Simulation summary

Task: estimate the LDA result for Va_{V}⁰ in Zr2VCo3 [R-3m] (24-site supercell, all Δμ = 0 relative to the elemental phases) (remark: doubtful: it includes the strain energy of another functional's geometry).
Answer: formation enthalpy 2.48 eV

Q: What does MACE-MPA-0 (machine-learned potential) give for a neutral Ti vacancy (4-fold site) in Ti4ZnN2 [Cmcm] (42-atom cell, from the pure elements)?
A: The formation enthalpy is 4.00 eV.